## aqueous [NiCl4(H2O)2]²⁻ ion, octahedral, triplet
ωB97M-V/SMD//B3LYP-D4 with no outer waters results
remark: a species may have a lower form
minimum nickel–chlorine Wiberg bond index: 0.20
WBI_max(Ni–Cl): 0.26
WBI for the Ni–O_water bond: 0.12